When rutile TiO₂ codoped with 2 Al_Ti and 2 Sb_Ti per 8 f.u. (lowest arrangement found, stress-free, space group Cmmm) is calculated with DFT-PBEsol (remark: not checked against measurements), the softest optical mode frequency at Γ (24 atoms per cell, LO-TO splitting not included) is 102 cm^-1 and the highest Γ-point optical phonon frequency (24-atom cell, without LO-TO splitting) is 785 cm^-1.

We ran DFT-PBEsol on rutile-type TiO₂ with 1 substitutional Sr on the Ti sublattice and 2 interstitial H per 16-formula-unit cell (minimum-energy configuration among those examined, symmetry P1, at zero applied stress) (remark: not checked against measurements; the rutile cell can't hold a distortion that may lower it) and found that its softest optical mode frequency at Γ (50 atoms per cell, LO-TO splitting not included) is 59 cm^-1 and its highest Γ-point optical phonon frequency (50-atom cell, without LO-TO splitting) is 3235 cm^-1.

When TiO₂ (rutile) ((100) film clamped to the lattice of RhO2, space group Pnn2) is calculated with DFT-PBEsol (remark: not checked against measurements), the softest optical mode frequency at Γ (24 atoms per cell, LO-TO splitting not included) is 71 cm^-1 and the highest Γ-point optical phonon frequency (24-atom cell, without LO-TO splitting) is 819 cm^-1.

When perovskite GdScO3 (stress-free, space group Pnma) is calculated with DFT-PBEsol (remark: not checked against measurements), the softest optical mode frequency at Γ (20 atoms per cell, LO-TO splitting not included) is 81 cm^-1 and the highest Γ-point optical phonon frequency (20-atom cell, without LO-TO splitting) is 660 cm^-1.

When anatase TiO2 ((100) film at -2% biaxial strain, space group Imma) is calculated with DFT-PBEsol (remark: not checked against measurements), the softest optical mode frequency at Γ (24 atoms per cell, LO-TO splitting not included) is 45 cm^-1 and the highest Γ-point optical phonon frequency (24-atom cell, without LO-TO splitting) is 833 cm^-1.

When a (110) superlattice of rock-salt MgO and BeO (4 and 2 cation planes in turn, stress-free, space group P21) is calculated with DFT-PBEsol (remark: not checked against measurements), the softest optical mode frequency at Γ (24 atoms per cell, LO-TO splitting not included) is 143 cm^-1 and the highest Γ-point optical phonon frequency (24-atom cell, without LO-TO splitting) is 1078 cm^-1.

When perovskite-type LaAlO₃ (Imma-symmetry film with -2% equibiaxial strain in the (110) plane) is calculated with DFT-PBEsol (remark: not checked against measurements), the softest optical mode frequency at Γ (20 atoms per cell, LO-TO splitting not included) is 72 cm^-1 and the highest Γ-point optical phonon frequency (20-atom cell, without LO-TO splitting) is 781 cm^-1.

We ran DFT-PBEsol on an anatase TiO₂ supercell of 8 formula units with 1 Ti replaced by Pb and 2 H added interstitially (minimum-energy configuration among those examined, symmetry P2, at zero applied stress) (remark: not checked against measurements) and found that its softest optical mode frequency at Γ (26 atoms per cell, LO-TO splitting not included) is 53 cm^-1 and its highest Γ-point optical phonon frequency (26-atom cell, without LO-TO splitting) is 3284 cm^-1.

We ran DFT-PBEsol on perovskite-type CaHfO₃ (biaxially strained (110) film, ε = 0%, space group P1̄) (remark: not checked against measurements) and found that its softest optical mode frequency at Γ (20 atoms per cell, LO-TO splitting not included) is 80 cm^-1 and its highest Γ-point optical phonon frequency (20-atom cell, without LO-TO splitting) is 793 cm^-1.

When anatase TiO2 with 1 Si for Ti in 8 formula units ((101) film at -2% biaxial strain, space group Cm) is calculated with DFT-PBEsol (remark: not checked against measurements), the softest optical mode frequency at Γ (24 atoms per cell, LO-TO splitting not included) is 65 cm^-1 and the highest Γ-point optical phonon frequency (24-atom cell, without LO-TO splitting) is 852 cm^-1.

When rutile TiO2 ((110) film strained 25% of the way to the lattice of SnO2, space group Ima2) is calculated with DFT-PBEsol (remark: not checked against measurements), the softest optical mode frequency at Γ (24 atoms per cell, LO-TO splitting not included) is 21 cm^-1 and the highest Γ-point optical phonon frequency (24-atom cell, without LO-TO splitting) is 791 cm^-1.

When Sr₅Ti₄O₁₃ (Ruddlesden-Popper) ((001) film at -1% biaxial strain, space group Ccce) is calculated with DFT-PBEsol (remark: not checked against measurements), the softest optical mode frequency at Γ (44 atoms per cell, LO-TO splitting not included) is 55 cm^-1 and the highest Γ-point optical phonon frequency (44-atom cell, without LO-TO splitting) is 838 cm^-1.

We ran DFT-PBEsol on the rock-salt polymorph of MgO (biaxially strained (111) film, ε = -2%, space group R3̄m) (remark: not checked against measurements) and found that its softest optical mode frequency at Γ (16 atoms per cell, LO-TO splitting not included) is 288 cm^-1 and its highest Γ-point optical phonon frequency (16-atom cell, without LO-TO splitting) is 582 cm^-1.

We ran DFT-PBEsol on the Ruddlesden-Popper phase Sr₂TiO₄ with 1 Ca substituted for Sr in a cell of 4 formula units (stress-free, space group Cm) (remark: not checked against measurements) and found that its softest optical mode frequency at Γ (28 atoms per cell, LO-TO splitting not included) is 68 cm^-1 and its highest Γ-point optical phonon frequency (28-atom cell, without LO-TO splitting) is 818 cm^-1.

We ran DFT-PBEsol on rock-salt CaO (stress-free, space group Fm-3m) (remark: not checked against measurements) and found that its softest optical mode frequency at Γ (16 atoms per cell, LO-TO splitting not included) is 179 cm^-1 and its highest Γ-point optical phonon frequency (16-atom cell, without LO-TO splitting) is 471 cm^-1.

When perovskite-type SrHfO₃ ((111)-oriented film under 0% biaxial strain, Pnma phase) is calculated with DFT-PBEsol (remark: not checked against measurements), the softest optical mode frequency at Γ (20 atoms per cell, LO-TO splitting not included) is 84 cm^-1 and the highest Γ-point optical phonon frequency (20-atom cell, without LO-TO splitting) is 808 cm^-1.

When perovskite CaTiO₃ with 3 Ti replaced by Zr in a supercell of 8 formula units (SG P1, 1 SQS cell, unstressed) is calculated with DFT-PBEsol (remark: not checked against measurements), the softest optical mode frequency at Γ (40 atoms per cell, LO-TO splitting not included) is 78 cm^-1 and the highest Γ-point optical phonon frequency (40-atom cell, without LO-TO splitting) is 791 cm^-1.

When rock-salt MgO with 1 Be for Mg in 16 formula units ((111) film at -1% biaxial strain, space group Cm) is calculated with DFT-PBEsol (remark: not checked against measurements), the softest optical mode frequency at Γ (32 atoms per cell, LO-TO splitting not included) is 197 cm^-1 and the highest Γ-point optical phonon frequency (32-atom cell, without LO-TO splitting) is 687 cm^-1.

When perovskite SrTiO3 with 1 Y for Ti and 1 F for O in 8 formula units (lowest arrangement found, stress-free, space group P1) is calculated with DFT-PBEsol (remark: not checked against measurements), the softest optical mode frequency at Γ (40 atoms per cell, LO-TO splitting not included) is 69 cm^-1 and the highest Γ-point optical phonon frequency (40-atom cell, without LO-TO splitting) is 810 cm^-1.

We ran DFT-PBEsol on perovskite SrTiO₃ with 1 Ti replaced by Ge in a supercell of 4 formula units (relaxed to zero stress, P4/m symmetry) (remark: not checked against measurements) and found that its softest optical mode frequency at Γ (20 atoms per cell, LO-TO splitting not included) is 45 cm^-1 and its highest Γ-point optical phonon frequency (20-atom cell, without LO-TO splitting) is 823 cm^-1.

When anatase TiO2 with 1 Er for Ti and 1 Ta for Ti in 8 formula units (lowest arrangement found, stress-free, space group P1) is calculated with DFT-PBEsol (remark: not checked against measurements), the softest optical mode frequency at Γ (24 atoms per cell, LO-TO splitting not included) is 45 cm^-1 and the highest Γ-point optical phonon frequency (24-atom cell, without LO-TO splitting) is 902 cm^-1.

When Ge-doped rutile TiO₂ (1 Ge replacing Ti in 16 formula units) (stress-free, space group Fmmm) is calculated with DFT-PBEsol (remark: not checked against measurements), the softest optical mode frequency at Γ (48 atoms per cell, LO-TO splitting not included) is 49 cm^-1 and the highest Γ-point optical phonon frequency (48-atom cell, without LO-TO splitting) is 797 cm^-1.

We ran DFT-PBEsol on anatase TiO₂ co-doped with 1 Ca on Ti and 2 F on O sites per 8 formula units (stress-free P4̄2m cell, most stable atomic arrangement found) (remark: not checked against measurements) and found that its softest optical mode frequency at Γ (24 atoms per cell, LO-TO splitting not included) is 62 cm^-1 and its highest Γ-point optical phonon frequency (24-atom cell, without LO-TO splitting) is 833 cm^-1.

When a (001)-oriented TiO₂/GeO₂ superlattice in the rutile structure (layers alternately 2 and 2 cation planes thick, unstressed cell, SG P4̄21m) is calculated with DFT-PBEsol (remark: not checked against measurements), the softest optical mode frequency at Γ (12 atoms per cell, LO-TO splitting not included) is 45 cm^-1 and the highest Γ-point optical phonon frequency (12-atom cell, without LO-TO splitting) is 799 cm^-1.